Computed values

Formula, Space group, Case, Functional, Remark, Result, lab value
CaCAs₂, R-3m, -, LDA, doubtful, average electron effective mass 0.17 m_0, -
In2Al2SbAs3, Cm, -, PET-OMat-S+D3(BJ) (machine-learned potential), -, lowest q = 0 optical phonon frequency ν_opt (minus sign if imaginary) 39.11 1/cm, -
Ni₃Al₂Sn, P-3m1, -, LDA, -, electronic DOS in a window of about ±0.2 eV centered on the Fermi energy 0.308 states/eV per atom, -
Sn₂PbSiO₈, C2/m, on the lattice of Sn2GeSiO8, r2SCAN, -, "calculated direct gap E_g,dir 2.050 eV", -
Ta2WCN2, Cm, -, WC, doubtful: it includes the strain energy of another functional's geometry, heat of formation -0.90 eV atom⁻¹, -
Ba₂HgP₂, I4/mmm, -, r2SCAN, -, lowest q = 0 optical phonon frequency ν_opt (minus sign if imaginary) 40.27 1/cm, -
LuIr, P6₃/mmc, -1.2% uniaxial strain along [0001], r²SCAN+D3(BJ)+SOC, -, electronic DOS in a window of about ±0.2 eV centered on the Fermi energy 0.733 states/eV per atom; mean carrier speed at the Fermi energy 4.262 10⁵ m/s; E_strain 1.429 meV atom⁻¹; applied uniaxial stress (σ > 0 for tension) -1.630 GPa, -
Pb₂OSe, I-42d, -, HSE06, -, average electron effective mass 0.37 m_0, -
Mg₆AgZn, I4/mmm, -, mBEEF, -, calculated band gap 0.00 eV, -
LaIrH₆, R-3m, -1.2% biaxial strain in the (11-20) plane, HSE06, -, "calculated direct gap E_g,dir 3.958 eV", -
TiSiC₂, R3m, +1% biaxial strain in the (0001) plane, PBEsol, -, cell volume per atom 11.7 Å³ per atom, -
niobium diphosphide, C2/m, -, r2SCAN, -, length of lattice vector a 8.862 angstrom; cell parameter along the b axis 3.292 angstrom; lattice parameter c 7.551 angstrom; density 5.340 g cm⁻³; mean nearest-neighbour distance 2.458 angstrom; lattice angle β of the conventional cell 119.0 deg, density = 5.392 g/cm³ (X-ray)
Cd₂Hg₂ZnSe₅, Cm, -0.75% biaxial strain in the (001) plane, PBEsol, -, cell volume per atom 27.0 Å³ per atom, -
In3Ga2AlN6, P3m1, -, PET-MAD-S 1.6 (machine-learned potential), -, cell volume per atom 13.3 Å³ per atom, -
Tl₂BaPtO₄, I-4m2, -, HSE03, -, lowest q = 0 optical phonon frequency ν_opt (minus sign if imaginary) -114.7 1/cm, -
Ge2SnS2Se, P3m1, -, LDA, -, cell volume per atom 20.9 Å³ per atom, -
AlSiCN, P3m1, -2.4% uniaxial strain along [11-20], r2SCAN, -, cell volume per atom 10.2 Å³ per atom, -
Pb₂SnI₆, R-3m, -, rVV10, without LO-TO splitting, highest phonon wavenumber at q = 0 (without LO–TO splitting) 137 1/cm, -
Ta₂HfW₅, P-4m2, -, rev-vdW-DF2, -, heat of formation -0.01 eV atom⁻¹, -
aluminum monoxycarbide, P-4m2, -, LDA, -, average electron effective mass 0.27 m_0, -
MnCo₅Sb, P4/mmm, -, PBEsol+SOC, "doubtful: the cells may be in different spin or electronic states, so their differences needn't come from the stated change", electronic DOS in a window of about ±0.2 eV centered on the Fermi energy 1.239 states/eV per atom; max. atomic spin moment m_s 1.437 Bohr magnetons, -
Ta2Ge, I4/mcm, -, PET-OMAD-S (machine-learned potential), -, second-order elastic constant C44 108.0 GPa; isotropic Poisson ratio (VRH) 0.298; longitudinal sound speed in the polycrystalline material 4.675 km s⁻¹; polycrystalline shear wave velocity 2.510 km s⁻¹; Θ_D (elastic) 327.7 K, -
Au₂AgSn₂, P-3m1, -, PET-OMAD-S (machine-learned potential), -, cell volume per atom 21.8 Å³ per atom, -
WZ indium phosphide, -, +4.5% shear strain between [11-20] and [0001], r2SCAN, -, lowest q = 0 optical phonon frequency ν_opt (minus sign if imaginary) 53.77 1/cm, -
AuPdSn, F-43m, on the lattice of AuInSn, N12, -, electronic DOS in a window of about ±0.2 eV centered on the Fermi energy 0.553 states/eV per atom; mean carrier speed at the Fermi energy 7.520 10⁵ m/s, -
TiCu₂, P6/mmm, -, rMS-RPBEl, -, calculated band gap 0.00 eV, -
Ge₄AsP₃, I4mm, at 3 GPa, HSEsol, -, calculated band gap 0.00 eV, -
Mn2Al2SiGe, Imma, -, SevenNet-l3i5 (machine-learned potential), -, B_0 143 GPa, -
Ca₂SnSiAs₄, I-4, -, PBEsol, -, heat of formation -0.51 eV atom⁻¹, -
Pb5Sn3, R3m, -, HSE06, without LO-TO splitting, highest phonon wavenumber at q = 0 (without LO–TO splitting) 149 1/cm, -
Cs₂Na₂HgAs₂, R-3m, -, BLYP+D3(BJ), -, "calculated direct gap E_g,dir 0.774 eV", -
YCuP₂, I-4m2, -, SevenNet-0 (machine-learned potential), -, B_0 102 GPa, -